Relaxed structures from a DFT study of a neutral Bi atom on Si's site in clean Si(001)-2×1, with its top layer of P

They can include metastable forms and reference structures, such as a clean host or a free molecule. Learned potentials proposed many of the starting structures, and made any amorphous part.

A slab (BiH32P16Si207, net moment 1 μB), relaxed in r2SCAN+rVV10 with the first 64 atoms held:
256
Lattice="15.3748 0 0 0 15.3748 0 0 0 32.5" pbc="T T F"
H 1.133 1.922 6
H 2.711 1.922 6
H 4.977 1.922 6
H 6.554 1.922 6
H 8.82 1.922 6
H 10.398 1.922 6
H 12.664 1.922 6
H 14.242 1.922 6
H 1.133 5.766 6
H 2.711 5.766 6
H 4.977 5.766 6
H 6.554 5.766 6
H 8.82 5.766 6
H 10.398 5.766 6
H 12.664 5.766 6
H 14.242 5.766 6
H 1.133 9.609 6
H 2.711 9.609 6
H 4.977 9.609 6
H 6.554 9.609 6
H 8.82 9.609 6
H 10.398 9.609 6
H 12.664 9.609 6
H 14.242 9.609 6
H 1.133 13.453 6
H 2.711 13.453 6
H 4.977 13.453 6
H 6.554 13.453 6
H 8.82 13.453 6
H 10.398 13.453 6
H 12.664 13.453 6
H 14.242 13.453 6
Si 0 1.922 6.968
Si 3.844 1.922 6.968
Si 7.687 1.922 6.968
Si 11.531 1.922 6.968
Si 0 5.766 6.968
Si 3.844 5.766 6.968
Si 7.687 5.766 6.968
Si 11.531 5.766 6.968
Si 0 9.609 6.968
Si 3.844 9.609 6.968
Si 7.687 9.609 6.968
Si 11.531 9.609 6.968
Si 0 13.453 6.968
Si 3.844 13.453 6.968
Si 7.687 13.453 6.968
Si 11.531 13.453 6.968
Si 0 0 8.327
Si 3.844 0 8.327
Si 7.687 0 8.327
Si 11.531 0 8.327
Si 0 3.844 8.327
Si 3.844 3.844 8.327
Si 7.687 3.844 8.327
Si 11.531 3.844 8.327
Si 0 7.687 8.327
Si 3.844 7.687 8.327
Si 7.687 7.687 8.327
Si 11.531 7.687 8.327
Si 0 11.531 8.327
Si 3.844 11.531 8.327
Si 7.687 11.531 8.327
Si 11.531 11.531 8.327
Si 1.922 0 9.682
Si 5.764 0.001 9.692
Si 9.611 -0.001 9.683
Si 13.453 0 9.692
Si 1.922 3.843 9.683
Si 5.758 3.826 9.68
Si 9.617 3.825 9.669
Si 13.453 3.842 9.694
Si 1.922 7.688 9.685
Si 5.766 7.689 9.69
Si 9.608 7.687 9.68
Si 13.452 7.687 9.696
Si 1.921 11.533 9.683
Si 9.617 11.549 9.67
Si 13.453 11.531 9.694
Si 5.758 11.55 9.679
Si 1.921 1.921 11.041
Si 9.613 1.917 11.046
Si 5.731 5.747 11.027
Si 9.646 5.745 11.007
Si 1.919 5.765 11.041
Si 1.918 9.611 11.041
Si 5.728 9.63 11.025
Si 9.644 9.629 11.009
Si 1.921 13.454 11.041
Si 9.612 13.457 11.046
Si 5.765 1.918 11.064
Si 13.455 1.921 11.059
Si 13.456 5.764 11.061
Si 13.454 9.609 11.061
Si 5.764 13.458 11.064
Si 13.455 13.453 11.059
Si 7.699 5.548 12.263
Si 7.693 9.829 12.262
Si 0.011 1.922 12.413
Si 3.831 1.918 12.413
Si 7.699 1.899 12.414
Si 11.525 1.917 12.414
Si 0.012 5.765 12.416
Si 3.825 5.758 12.418
Si 11.526 5.759 12.418
Si 0.01 9.611 12.416
Si 3.825 9.616 12.417
Si 11.526 9.614 12.42
Si 0.012 13.453 12.413
Si 3.829 13.456 12.413
Si 7.699 13.477 12.414
Si 11.523 13.455 12.414
Si 0.018 0 13.776
Si 3.826 0 13.779
Si 7.706 0 13.789
Si 11.518 -0.001 13.779
Si 0.019 3.842 13.775
Si 3.822 3.837 13.778
Si 7.707 3.792 13.792
Si 11.521 3.837 13.779
Si 0.019 7.688 13.774
Si 3.773 7.688 13.768
Bi 7.717 7.689 13.798
Si 11.568 7.685 13.774
Si 0.018 11.533 13.775
Si 3.822 11.537 13.778
Si 11.521 11.536 13.779
Si 7.705 11.584 13.792
Si 5.762 0.001 15.107
Si 13.456 -0.001 15.105
Si 5.759 3.838 15.104
Si 13.459 3.84 15.106
Si 13.479 7.687 15.114
Si 5.759 11.536 15.106
Si 13.459 11.532 15.106
Si 1.922 0 15.176
Si 1.92 3.842 15.178
Si 9.619 3.839 15.18
Si 1.901 7.687 15.186
Si 1.918 11.534 15.178
Si 9.619 11.535 15.179
Si 9.615 15.373 15.179
Si 5.54 7.689 15.272
Si 9.852 7.684 15.361
Si 5.765 1.921 16.456
Si 13.457 1.919 16.452
Si 5.745 5.726 16.498
Si 13.459 5.76 16.455
Si 5.743 9.65 16.499
Si 13.458 9.613 16.455
Si 5.763 13.455 16.457
Si 13.456 13.453 16.453
Si 1.922 1.92 16.554
Si 9.616 1.919 16.559
Si 9.641 5.722 16.608
Si 1.923 5.761 16.557
Si 1.922 9.615 16.557
Si 9.639 9.649 16.606
Si 1.922 13.455 16.554
Si 9.614 13.454 16.558
Si 3.896 1.921 17.868
Si 7.636 1.921 17.863
Si 11.593 1.919 17.868
Si 15.323 1.92 17.866
Si 3.879 5.747 17.896
Si 11.615 5.746 17.898
Si 7.638 5.763 17.875
Si 15.325 5.76 17.869
Si 3.878 9.628 17.896
Si 7.636 9.609 17.875
Si 11.614 9.628 17.897
Si 15.323 9.613 17.869
Si 3.894 13.455 17.868
Si 7.635 13.451 17.863
Si 11.591 13.454 17.868
Si 15.323 13.453 17.867
Si 3.922 0.001 19.229
Si 7.612 -0.001 19.226
Si 11.615 0 19.23
Si 15.299 -0.001 19.229
Si 7.614 3.837 19.232
Si 15.299 3.838 19.232
Si 3.922 7.688 19.233
Si 7.613 7.686 19.234
Si 11.617 7.688 19.234
Si 15.3 7.686 19.226
Si 3.911 11.548 19.25
Si 7.612 11.534 19.231
Si 15.298 11.534 19.232
Si 3.912 3.828 19.25
Si 11.628 3.826 19.251
Si 11.626 11.548 19.251
Si 1.922 0 20.431
Si 9.612 -0.001 20.425
Si 1.915 3.834 20.443
Si 9.616 3.839 20.43
Si 1.922 7.687 20.431
Si 9.615 7.687 20.429
Si 1.914 11.54 20.444
Si 9.614 11.534 20.43
Si 5.769 0 20.741
Si 13.458 -0.001 20.748
Si 5.769 3.839 20.748
Si 5.767 7.687 20.746
Si 13.46 7.687 20.749
Si 5.768 11.534 20.748
Si 13.466 3.833 20.76
Si 13.465 11.54 20.76
Si 1.917 1.914 21.727
Si 9.614 1.917 21.716
Si 1.922 5.764 21.717
Si 9.614 5.763 21.712
Si 1.922 9.609 21.717
Si 9.612 9.61 21.713
Si 1.918 13.46 21.726
Si 9.612 13.455 21.715
Si 5.77 1.918 22.165
Si 13.462 1.914 22.177
Si 5.769 5.763 22.163
Si 13.46 5.763 22.168
Si 5.769 9.61 22.163
Si 13.459 9.61 22.168
Si 5.769 13.455 22.165
Si 13.462 13.459 22.177
Si 0.223 1.913 23.301
Si 3.629 1.919 23.284
Si 7.91 1.918 23.282
Si 11.316 1.918 23.283
Si 0.224 5.766 23.288
Si 3.628 5.763 23.28
Si 7.911 5.764 23.278
Si 11.317 5.762 23.279
Si 0.223 9.609 23.287
Si 3.628 9.609 23.28
Si 7.91 9.609 23.279
Si 11.316 9.61 23.279
Si 0.223 13.461 23.3
Si 3.629 13.454 23.284
Si 7.91 13.457 23.282
Si 11.316 13.453 23.282
P 10.765 3.842 24.549
P 8.462 7.687 24.549
P 0.781 -0.001 24.576
P 3.08 -0.001 24.564
P 8.46 -0.001 24.556
P 0.782 3.844 24.563
P 3.081 3.843 24.553
P 8.467 3.842 24.553
P 0.777 7.687 24.557
P 3.075 7.686 24.554
P 10.759 7.686 24.551
P 0.782 11.531 24.562
P 3.079 11.531 24.552
P 8.466 11.531 24.553
P 10.764 11.53 24.55
P 10.758 15.373 24.558
